First-principles data

Task: estimate the r²SCAN+rVV10 result for Cs2CdSnCl6 (cesium cadmium tin chloride) in Fm-3m.
Answer: mean Bader atomic volume of cesium 39.5 Å^3, mean Bader atomic volume of cadmium 15.5 Å^3, mean Bader atomic volume of tin 20.4 Å^3 and mean Bader atomic volume of chlorine 32.5 Å^3